DFT results

Compound; Functional; TS Ti···Br distance (bond cleavage) [angstrom]; Magnitude of the imaginary frequency at the transition state in the rigid-slab approximation [cm⁻¹]; net adsorbate charge at the transition state from Bader analysis [e]; ΔZPE‡ (forward) [eV]
decomposition of surface-bound TiBr to Ti* and Br* on Si-terminated C54 TiSi2 (111); rev-vdW-DF2; 4.14; 17; 0.35; -0.01